compound, symmetry, functional, effective density of valence states at 300 K [per cm³], distance to the next valence band of its spin [eV], distance to the valence top of the other spin [eV]
Na3Ce2ScS6, "C2/m, no. 12", r2SCAN, 1.3e+21, 0.00, 2.05
Gd7Ti8O26, "P1, no. 1", r2SCAN+U, 6.4e+20, 2.05, 2.19